{"formula": "MgMnF4", "sg": "P21/c", "xc": "Boltzmann equation in r2SCAN+U", "relative contribution of phonon coherences to the lattice thermal conductivity at room temperature (BTE, r2SCAN+U) [%]": 8.55, "average phonon linewidth-to-frequency ratio at room temperature from the Boltzmann transport equation with r2SCAN+U [%]": 2.36}